First-principles data

With r2SCAN meta-GGA, we obtain for ZnSr2S3 in Pnma, No. 62 a net moment of 0.00 μB/atom. Calculations on PdBF7 in P2_1, No. 4 with r2SCAN meta-GGA yield an energy to give off F2 of 1.76 eV per molecule and a mass that the first step gives off as F2 of 7.6 %.